DFT results

Q: What does GW (G0W0@PBE) give for tetragonal silicon(IV) sulfide (+1.6% (001) biaxial strain, out-of-plane dimension fixed)?
A: The theoretical smallest direct gap is 4.834 eV.